DFT results

r2SCAN+rVV10 predicts that K2ZnPo2 (Ibam) has a formation energy of -0.84 eV per atom. r2SCAN predicts that monoclinic FeNi5 (C2/m, #12) has a magnetic moment of 1.08 μB per atom.